Q: What does r²SCAN give for CaMo3S4 (P-1)?
A: The calculated band gap is 1.32 eV.

Q: What does r²SCAN+rVV10 give for Al7BN8(021) (Cm)?
A: The surface energy γ is 2.36 J m-2.